DFT results

| Compound | Space group | System | Method | Remark | Result |
|---|---|---|---|---|---|
| CuNiAuO4 | Imma, orthorhombic | calculated at 300 K | r2SCAN+U | metallic, and in good metals electrons carry most of the heat; the lattice part leaves out scattering by electrons, so may be too high | a-axis lattice thermal conductivity of a single 100 nm grain 4.3 W/(m·K); intragrain lattice thermal conductivity along b for a grain size of 100 nm 5.2 W/(m·K); c-axis κph within one 100 nm crystallite 4.5 W/(m·K) |
| Ba2SiS4 | P21/m, monoclinic | holes | r2SCAN + spin-orbit coupling | - | thermopower at 900 K for a doping level of 1e+18 cm⁻³ 748 μV/K; thermopower at 900 K for a doping level of 1e+19 cm⁻³ 550 μV/K; thermopower at 900 K for a doping level of 1e+20 cm⁻³ 352 μV/K; thermopower at 900 K for a doping level of 1e+21 cm⁻³ 164 μV/K |
| Y8Rh5C12 | C2/m, monoclinic | - | DFT-PBEsol | - | rms Fermi velocity √⟨v_F²⟩ 0.37 ×10⁶ m/s; logarithmic average phonon frequency ω_log 13 meV; λ-weighted rms phonon frequency √⟨ω²⟩ 31 meV; EPC constant λ × second moment of the phonon energy ⟨ω²⟩ 460 meV²; phonon energy ħω where cumulative λ(ω) reaches λ/2 11 meV; phonon cutoff energy 200 meV |
| CdIn4Sb4Se | R3m | - | r2SCAN + spin-orbit coupling | The undoped crystal's own electrons and holes change the coefficient by 10 μV/K or more up to 10¹⁸ per cm³ at 300 K, up to 10¹⁹ at 600 K and up to 10²⁰ at 900 K, and the second set's often at heavier doping and lower temperature too. Those values, of which some even have their sign reversed, hang on the gap, and on giving electrons and holes the same relaxation time. r2SCAN can close a real gap. HSE06 gives these bands a gap of 0.09 eV | σaa/τ at zero doping and T = 300 K 0.61 ×10¹⁸ per Ω m s; σaa/τ at zero doping and T = 600 K 1.3 ×10¹⁸ per Ω m s; σaa/τ at zero doping and T = 900 K 2.2 ×10¹⁸ per Ω m s |